{"compound": "Ni3PdB2", "space_group": "Fmm2", "method": "DFT-r2SCAN", "shear modulus [GPa]": 80, "Young's modulus [GPa]": 217}
{"compound": "Cu3O12Ta2Ti2", "space_group": "Pn-3", "method": "r2SCAN+U", "shear modulus [GPa]": 117, "Young's modulus [GPa]": 301}
{"compound": "rock-salt MnO", "space_group": "Fm-3m", "method": "DFT-r2SCAN", "shear modulus [GPa]": 62, "Young's modulus [GPa]": 165, "measured": "shear modulus 69 GPa (rock salt, 280 K, Hill average of single-crystal constants, pulse ultrasonics), Young's modulus 173 GPa (cubic, 293 K, polycrystal average from single-crystal data)"}
{"compound": "MgN2W", "space_group": "P2_1/m", "method": "r2SCAN+rVV10", "shear modulus [GPa]": 149, "Young's modulus [GPa]": 372}